First-principles data

Within r2SCAN+rVV10, Ge5O(AsO4)6 (space group P-31c, no. 163) is found to have a CB to CB+1 separation ΔE at the CBM k-point of 0.76 eV, a minimum energy spacing between the highest and second-highest valence bands near the band edge of 0.00 eV, a smallest principal effective mass of holes of 3.85 mₑ, a mh* along the heaviest direction of 15.29 mₑ, an abs(Ev↑ − Ev↓) of 0.00 eV and a splitting between the top two valence bands at the VBM of 0.00 eV.
SrFe2OS2 (space group Pmmn, no. 59) was studied in r2SCAN+rVV10, where its CB to CB+1 separation ΔE at the CBM k-point equals 0.00 eV, its minimum energy spacing between the highest and second-highest valence bands near the band edge equals 0.00 eV, its smallest principal effective mass of holes equals 3.99 mₑ, its mh* along the heaviest direction equals 16.97 mₑ, its abs(Ev↑ − Ev↓) equals 0.00 eV and its splitting between the top two valence bands at the VBM equals 0.00 eV.
Within r2SCAN+rVV10, GeSiO4 (space group P3121) is found to have a CB to CB+1 separation ΔE at the CBM k-point of 1.83 eV, a minimum energy spacing between the highest and second-highest valence bands near the band edge of 0.00 eV, a smallest principal effective mass of holes of 4.35 mₑ, a mh* along the heaviest direction of 17.16 mₑ, an abs(Ev↑ − Ev↓) of 0.00 eV and a splitting between the top two valence bands at the VBM of 0.24 eV.
Ge(SeO4)2 (space group P-3, no. 147) was studied in r2SCAN+rVV10, where its CB to CB+1 separation ΔE at the CBM k-point equals 1.90 eV, its minimum energy spacing between the highest and second-highest valence bands near the band edge equals 0.33 eV, its smallest principal effective mass of holes equals 4.40 mₑ, its mh* along the heaviest direction equals 5.95 mₑ, its abs(Ev↑ − Ev↓) equals 0.00 eV and its splitting between the top two valence bands at the VBM equals 0.72 eV.
Within DFT-r2SCAN, Ba6In2O9 (space group I4/m) is found to have a CB to CB+1 separation ΔE at the CBM k-point of 1.24 eV, a minimum energy spacing between the highest and second-highest valence bands near the band edge of 0.00 eV, a smallest principal effective mass of holes of 3.18 mₑ, a mh* along the heaviest direction of 3.27 mₑ, an abs(Ev↑ − Ev↓) of 0.00 eV and a splitting between the top two valence bands at the VBM of 0.00 eV.
Within r2SCAN+rVV10, GaVI2Br (space group Pnma, no. 62) is found to have a CB to CB+1 separation ΔE at the CBM k-point of 0.01 eV, a minimum energy spacing between the highest and second-highest valence bands near the band edge of 0.00 eV, a smallest principal effective mass of holes of 2.41 mₑ, a mh* along the heaviest direction of 21.96 mₑ, an abs(Ev↑ − Ev↓) of 0.00 eV and a splitting between the top two valence bands at the VBM of 0.03 eV.